AlB4N3P2 (Cm) | r2SCAN | E_f: -0.49 eV/atom
TiRuNiAl (P4mm) | PBEsol | E_f: -0.67 eV/atom